First-principles data

BeAg2IBr3 [Cm] | hybrid DFT (HSE06) (remark: doubtful: it includes the strain energy of another functional's geometry) | energy of mixing from BeAg2I4 and BeAg2Br4 in the I-42m structure -0.788 meV/atom